{"formula": "InAg6Ga", "sg": "P4/mmm", "xc": "r2SCAN meta-GGA", "power reflection coefficient at 589 nm [%]": 88.40, "imaginary part of the refractive index at 589 nm": 4.313}
{"formula": "BaGaTaO5", "sg": "C2/c, No. 15", "case": "phosphorus incorporated on the oxygen sublattice (PO) (site 1 of 3), 1-in-20 replacement", "xc": "DFT-LDA", "remark": "doubtful", "calculated largest E_g near the Fermi energy [eV]": 1.062}
{"formula": "Be2SeTe", "sg": "I-42d, No. 122", "xc": "DFT (PBEsol)", "hole effective mass m_h* harmonically averaged over directions [mₑ]": 0.393, "isotropic shear modulus μ (Hill approximation) [GPa]": 46.77, "aggregate Young's modulus Y (VRH) [GPa]": 114.4, "C11 [GPa]": 114.1, "C12 [GPa]": 45.97}
{"formula": "Ca2NiSn2", "sg": "C2/m", "case": "neutral Ni vacancy, 30-atom cell, from the pure elements", "xc": "HSE06 hybrid DFT", "remark": "doubtful: it includes the strain energy of another functional's geometry", "ΔE_f [eV]": 1.1}
{"formula": "W2Ru5Ir", "sg": "I4/mmm, No. 139", "case": "neutral ruthenium on the tungsten site (RuW), 32-atom supercell, referenced to the pure elements", "xc": "PET-MAD-S 1.6 (machine-learned potential)", "ΔE_f [eV]": 0.8}
{"formula": "CaIn2SnO6", "sg": "R3, No. 146", "xc": "DFT (PBEsol)", "calculated largest E_g near the Fermi energy [eV]": 1.713, "calculated E_LUMO − E_HOMO [eV]": 1.713}
{"formula": "LaYSc2O6", "sg": "Pmn21, No. 31", "case": "(010)-oriented surface, 11.5 Å slab", "xc": "HSE06 hybrid DFT", "mean distance to the closest neighbouring atom [Å]": 2.098, "film thickness (nucleus to nucleus) [Å]": 10.25, "minimum atomic pair distance r_min [Å]": 1.965}
{"formula": "H3OBr", "sg": "R3m, No. 160", "xc": "rVV10", "hole effective mass m_h* harmonically averaged over directions [mₑ]": 1.206}
{"formula": "CaMgCu", "sg": "P21/c, No. 14", "xc": "r2SCAN meta-GGA", "volume [Å³/atom]": 23}
{"formula": "Pb4SSe3", "sg": "Pmm2, No. 25", "case": "neutral vacant lead site (VPb) (site 1 of 3), 32 atoms/cell", "xc": "HSE06 hybrid DFT", "remark": "doubtful", "net μ_spin per cell [Bohr magnetons]": 0.000}
{"formula": "Mg3Au2Ag2", "sg": "R-3m, No. 166", "xc": "HSE06 hybrid DFT", "calculated band gap [eV]": 0.0}
{"formula": "VNICl3", "sg": "P-1", "case": "sheet, 1 layer", "xc": "r2SCAN+D3(BJ)", "conduction band minimum below the vacuum level [eV]": 5.5}
{"formula": "SnGe5Si8", "sg": "R3m, No. 160", "case": "neutral native germanium interstitial (Ge_{i}), 42 atoms/cell", "xc": "r2SCAN meta-GGA", "density of states within about 0.4 eV of the Fermi energy [states/eV per atom]": 0.123}
{"formula": "Au2Cu", "sg": "Pnma, No. 62", "xc": "SevenNet-l3i5 (machine-learned potential)", "formation energy from the elements [eV atom⁻¹]": 0.0}
{"formula": "Sc2Rh5AlB2", "sg": "P4/mbm, No. 127", "case": "neutral rhodium on the aluminum site (RhAl), 40-atom supercell, referenced to the pure elements", "xc": "HSE06 hybrid DFT", "remark": "doubtful: it includes the strain energy of another functional's geometry", "ΔE_f [eV]": 3.6}
{"formula": "RhPd3As8", "sg": "R-3, No. 148", "xc": "DFT (PBEsol)", "compression modulus [GPa]": 135}